A Zn atom (neighbours O at 1.92, 1.94 and 2.01 Å; H at 1.67 Å; nearest metal Zn at 2.98 Å; 1.67 Å from the defect) at interstitial H (charge -1; as H on metal; nearest metals Zn at 1.7 Å, Ga at 1.9 Å, Zn at 2.6 Å, Ga at 2.9 Å and In at 3.0 Å) in In-Ga-Zn oxide (amorphous, 1:2:1 metal atomic ratio) was studied in DFT-r2SCAN (remark: not checked against measurements; a learned potential made the glass; usually not the lowest form at this charge; includes a lasting rearrangement of the glass; without the cell's charged background, about 0.2 eV higher per unit of positive charge; with the core hole its sign may differ), where its Zn 1s binding energy shift without final-state effects, relative to the Zn average in the defect-free film equals 0.08 eV and its initial-state contribution to the Zn 1s binding energy shift, referenced to the same atom with no defect present equals 0.10 eV.
A Zn atom (bonded to 4 O; 3.99 Å from the defect) at an O vacancy holding one H (charge +1; as H on metal; the missing O was bonded to 4 In; nearest metals In at 1.9 Å, In at 2.3 Å, In at 2.3 Å, In at 2.4 Å and In at 3.8 Å) in In-Ga-Zn oxide (amorphous, 5:1:6 metal atomic ratio) was studied in DFT-r2SCAN (remark: not checked against measurements; a learned potential made the glass; without the cell's charged background, about 0.2 eV higher per unit of positive charge; with the core hole its sign may differ), where its Zn 1s binding energy shift without final-state effects, relative to the Zn average in the defect-free film equals 0.20 eV and its initial-state contribution to the Zn 1s binding energy shift, referenced to the same atom with no defect present equals -0.03 eV.
A Zn atom (bonded to 4 O; 3.73 Å from the defect) at interstitial H (charge -1; as a hydroxyl; nearest metals Zn at 2.5 Å, In at 2.7 Å, Ga at 2.7 Å, Ga at 2.9 Å and Ga at 3.0 Å) in In-Ga-Zn oxide (amorphous, 2:1:2 metal atomic ratio) was studied in DFT-r2SCAN (remark: not checked against measurements; a learned potential made the glass; it may ionize in a larger cell; metals trap two of the electrons, and in HSE06 such forms are almost never as stable as charge +1; includes a lasting rearrangement of the glass; without the cell's charged background, about 0.2 eV higher per unit of positive charge; with the core hole its sign may differ), where its Zn 1s binding energy shift without final-state effects, relative to the Zn average in the defect-free film equals -0.29 eV and its initial-state contribution to the Zn 1s binding energy shift, referenced to the same atom with no defect present equals -0.09 eV.
A Zn atom (neighbours O at 1.90, 1.91, 1.92 and 2.21 Å; nearest metal Zn at 2.91 Å) in amorphous InGaZnO4 with a low mass density of 4.75 g cm⁻³ (defect-free, melt-quenched sample 2) was studied in DFT-r2SCAN (remark: not checked against measurements; a learned potential made the glass), where its Zn 1s binding energy shift without final-state effects, relative to the Zn average in the defect-free film equals -0.20 eV.
Within DFT-r2SCAN, a Zn atom (bonded to 4 O; 3.73 Å from the defect) at an O vacancy (charge 0; the missing O was bonded to 2 In and 2 Zn; nearest metals In at 1.5 Å, Zn at 1.9 Å, In at 2.6 Å, Zn at 3.0 Å and Zn at 3.0 Å) in a-InZnO (In:Zn = 1:2) (remark: not checked against measurements; a learned potential made the glass; with the core hole its sign may differ) is found to have a Zn 1s binding energy shift without final-state effects, relative to the Zn average in the defect-free film of -0.24 eV and an initial-state contribution to the Zn 1s binding energy shift, referenced to the same atom with no defect present of -0.04 eV.
Within DFT-r2SCAN, a Zn atom (with a share of the trapped electrons; neighbours O at 1.93, 2.00 and 2.07 Å; nearest metal Ga at 2.33 Å; 2.52 Å from the defect) at interstitial H (charge -1; as a hydroxyl; nearest metals Ga at 2.5 Å, Zn at 2.5 Å, Ga at 2.6 Å, In at 3.0 Å and Zn at 3.4 Å) in In-Ga-Zn oxide (amorphous, 1:3:2 metal atomic ratio) (remark: not checked against measurements; a learned potential made the glass; metals trap two of the electrons, and in HSE06 such forms are almost never as stable as charge +1; without the cell's charged background, about 0.2 eV higher per unit of positive charge; with the core hole its sign may differ) is found to have a Zn 1s binding energy shift without final-state effects, relative to the Zn average in the defect-free film of 0.32 eV and an initial-state contribution to the Zn 1s binding energy shift, referenced to the same atom with no defect present of -0.16 eV.
Within DFT-r2SCAN, a Zn atom (bonded to 4 O; 3.33 Å from the defect) at an O vacancy (charge 0; the missing O was bonded to 1 Ga and 3 Zn; nearest metals Zn at 1.3 Å, Zn at 1.6 Å, Zn at 1.8 Å, Ga at 2.3 Å and Zn at 3.3 Å) in a-GaZnO (Ga:Zn = 1:5) (remark: not checked against measurements; a learned potential made the glass; with the core hole its sign may differ) is found to have a Zn 1s binding energy shift without final-state effects, relative to the Zn average in the defect-free film of -0.23 eV and an initial-state contribution to the Zn 1s binding energy shift, referenced to the same atom with no defect present of 0.08 eV.
Within DFT-r2SCAN, a Zn atom (bonded to 5 O; to 4 O without the defect; 2.46 Å from the defect) at interstitial H (charge +1; as a hydroxyl; nearest metals Zn at 2.5 Å, Zn at 2.5 Å, In at 2.5 Å, Ga at 2.8 Å and Ga at 2.8 Å) in In-Ga-Zn oxide (amorphous, 4:2:3 metal atomic ratio) (remark: not checked against measurements; a learned potential made the glass; without the cell's charged background, about 0.2 eV higher per unit of positive charge; with the core hole its sign may differ) is found to have a Zn 1s binding energy shift without final-state effects, relative to the Zn average in the defect-free film of 0.09 eV and an initial-state contribution to the Zn 1s binding energy shift, referenced to the same atom with no defect present of 0.18 eV.
Within DFT-r2SCAN, a Zn atom (bonded to 3 O; to 4 O without the defect; 2.99 Å from the defect) at interstitial H (charge -1; as a hydroxyl; nearest metals Zn at 2.4 Å, Ga at 2.6 Å, Ga at 2.7 Å, Zn at 3.0 Å and Ga at 3.0 Å) in In-Ga-Zn oxide (amorphous, 1:1:2 metal atomic ratio) (remark: not checked against measurements; a learned potential made the glass; metals trap two of the electrons, and in HSE06 such forms are almost never as stable as charge +1; without the cell's charged background, about 0.2 eV higher per unit of positive charge; with the core hole its sign may differ) is found to have a Zn 1s binding energy shift without final-state effects, relative to the Zn average in the defect-free film of 0.38 eV and an initial-state contribution to the Zn 1s binding energy shift, referenced to the same atom with no defect present of 0.90 eV.
A Zn atom (neighbours O at 1.97, 1.97, 2.03 and 2.06 Å; nearest metal In at 3.07 Å) in In-Ga-Zn oxide (amorphous, 1:1:4 metal atomic ratio) (defect-free, melt-quenched sample 2) was studied in DFT-r2SCAN (remark: not checked against measurements; a learned potential made the glass), where its Zn 1s binding energy shift without final-state effects, relative to the Zn average in the defect-free film equals 0.11 eV.
Within DFT-r2SCAN, a Zn atom (bonded to 4 O; 3.19 Å from the defect) at an O vacancy (charge 0; the missing O was bonded to 4 Zn; nearest metals Zn at 1.5 Å, Zn at 1.8 Å, Zn at 2.0 Å, Zn at 2.4 Å and Zn at 3.2 Å) in a-InZnO (In:Zn = 1:5) (remark: not checked against measurements; a learned potential made the glass; with the core hole its sign may differ) is found to have a Zn 1s binding energy shift without final-state effects, relative to the Zn average in the defect-free film of 0.03 eV and an initial-state contribution to the Zn 1s binding energy shift, referenced to the same atom with no defect present of 0.07 eV.
Within DFT-r2SCAN, a Zn atom (bonded to 4 O; 3.18 Å from the defect) at an O vacancy holding one H (charge +1; as H on metal; the missing O was bonded to 3 In and 1 Zn; nearest metals Zn at 2.0 Å, In at 2.2 Å, In at 2.2 Å, In at 2.7 Å and Zn at 3.3 Å) in a-InZnO (In:Zn = 1:1) (remark: not checked against measurements; a learned potential made the glass; without the cell's charged background, about 0.2 eV higher per unit of positive charge; with the core hole its sign may differ) is found to have a Zn 1s binding energy shift without final-state effects, relative to the Zn average in the defect-free film of -0.12 eV and an initial-state contribution to the Zn 1s binding energy shift, referenced to the same atom with no defect present of 0.02 eV.
Within DFT-r2SCAN, a Zn atom (bonded to 4 O; 2.80 Å from the defect) at interstitial H (charge -1; as a hydroxyl; nearest metals Ga at 2.3 Å, Zn at 2.5 Å, Zn at 2.8 Å, Zn at 2.9 Å and Zn at 3.0 Å) in a-GaZnO (Ga:Zn = 1:1) (remark: not checked against measurements; a learned potential made the glass; metals trap two of the electrons, and in HSE06 such forms are almost never as stable as charge +1; includes a lasting rearrangement of the glass; without the cell's charged background, about 0.2 eV higher per unit of positive charge; with the core hole its sign may differ) is found to have a Zn 1s binding energy shift without final-state effects, relative to the Zn average in the defect-free film of -0.29 eV and an initial-state contribution to the Zn 1s binding energy shift, referenced to the same atom with no defect present of 0.18 eV.
A Zn atom (bonded to 4 O; 2.75 Å from the defect) at an O vacancy (charge 0; the missing O was bonded to 2 In and 1 Zn; nearest metals In at 1.3 Å, In at 2.2 Å, Zn at 2.8 Å, Ga at 3.2 Å and In at 3.5 Å) in In-Ga-Zn oxide (amorphous, 3:1:1 metal atomic ratio) was studied in DFT-r2SCAN (remark: not checked against measurements; a learned potential made the glass; includes a lasting rearrangement of the glass; with the core hole its sign may differ), where its Zn 1s binding energy shift without final-state effects, relative to the Zn average in the defect-free film equals 0.33 eV and its initial-state contribution to the Zn 1s binding energy shift, referenced to the same atom with no defect present equals 0.30 eV.
Within DFT-r2SCAN, a Zn atom (bonded to 4 O; 2.50 Å from the defect) at interstitial H (charge -1; as a hydroxyl; nearest metals Zn at 2.5 Å, In at 2.7 Å, Zn at 2.7 Å, In at 3.0 Å and Ga at 3.1 Å) in In-Ga-Zn oxide (amorphous, 2:2:1 metal atomic ratio) (remark: not checked against measurements; a learned potential made the glass; metals trap two of the electrons, and in HSE06 such forms are almost never as stable as charge +1; without the cell's charged background, about 0.2 eV higher per unit of positive charge; with the core hole its sign may differ) is found to have a Zn 1s binding energy shift without final-state effects, relative to the Zn average in the defect-free film of -0.10 eV and an initial-state contribution to the Zn 1s binding energy shift, referenced to the same atom with no defect present of 0.47 eV.
A Zn atom (bonded to 4 O; 3.27 Å from the defect) at interstitial H (charge -1; as a hydroxyl; nearest metals In at 2.4 Å, Zn at 2.5 Å, Zn at 2.6 Å, Zn at 2.8 Å and Zn at 2.9 Å) in a-InZnO (In:Zn = 1:3) was studied in DFT-r2SCAN (remark: not checked against measurements; a learned potential made the glass; it may ionize in a larger cell; metals trap two of the electrons, and in HSE06 such forms are almost never as stable as charge +1; includes a lasting rearrangement of the glass; without the cell's charged background, about 0.2 eV higher per unit of positive charge; with the core hole its sign may differ), where its Zn 1s binding energy shift without final-state effects, relative to the Zn average in the defect-free film equals -0.13 eV and its initial-state contribution to the Zn 1s binding energy shift, referenced to the same atom with no defect present equals -0.02 eV.